DFT-r2SCAN run on VBi2SbO8 (I-4, #82) finished: crystallographic density D_x = 7.524 g/cm^3, mean nearest-neighbour (NN) spacing = 1.909 Å, cell length a = 5.244 Å, unit cell dimension c = 11.54 Å, mean interatomic distance between vanadium and its 4 nearest neighbouring atoms = 1.732 Å, mean interatomic distance between antimony and its 4 nearest neighbouring atoms = 1.888 Å
DFT-r2SCAN run on SnNiCoSb (Pmma, #51) finished: crystallographic density D_x = 8.843 g/cm^3, mean nearest-neighbour (NN) spacing = 2.554 Å, cell length a = 5.133 Å, cell parameter along the b axis = 3.884 Å, unit cell dimension c = 6.745 Å, mean interatomic distance between tin and its 6 nearest neighbouring atoms = 2.586 Å
DFT-r2SCAN run on V2Ta3Si (Cmmm, #65) finished: crystallographic density D_x = 11.94 g/cm^3, mean nearest-neighbour (NN) spacing = 2.698 Å, cell length a = 4.293 Å, cell parameter along the b axis = 13.00 Å, unit cell dimension c = 3.353 Å, mean interatomic distance between vanadium and its 8 nearest neighbouring atoms = 2.732 Å
DFT-r2SCAN run on InAg3LiBa2Ge3 (P-4m2, #115) finished: crystallographic density D_x = 6.544 g/cm^3, mean nearest-neighbour (NN) spacing = 2.850 Å, cell length a = 4.629 Å, unit cell dimension c = 11.11 Å, mean interatomic distance between indium and its 4 nearest neighbouring atoms = 2.794 Å, mean interatomic distance between germanium and its 4 nearest neighbouring atoms = 2.711 Å
DFT-PBEsol run on Ni6Pt2CoCu5 (Cm, #8) finished: crystallographic density D_x = 11.53 g/cm^3, mean nearest-neighbour (NN) spacing = 2.462 Å, cell length a = 20.97 Å, cell parameter along the b axis = 2.579 Å, unit cell dimension c = 5.989 Å, β (conventional cell) = 95.62 deg
DFT-r2SCAN run on Ni2Hf3Si3Ge (Cm, #8) finished: crystallographic density D_x = 9.874 g/cm^3, mean nearest-neighbour (NN) spacing = 2.388 Å, cell length a = 9.594 Å, cell parameter along the b axis = 3.943 Å, unit cell dimension c = 7.634 Å, β (conventional cell) = 109.4 deg
DFT-r2SCAN run on Pb7SnCu4 (P-43m, #215) finished: crystallographic density D_x = 10.19 g/cm^3, mean nearest-neighbour (NN) spacing = 2.859 Å, cell length a = 6.674 Å, mean interatomic distance between tin and its 4 nearest neighbouring atoms = 2.796 Å, mean interatomic distance between lead and its 4 nearest neighbouring atoms = 2.904 Å
DFT-r2SCAN run on Zn6Hg4Cd2Te5Se7 (C2, #5) finished: crystallographic density D_x = 6.394 g/cm^3, mean nearest-neighbour (NN) spacing = 2.575 Å, cell length a = 8.573 Å, cell parameter along the b axis = 36.86 Å, unit cell dimension c = 6.061 Å, β (conventional cell) = 134.9 deg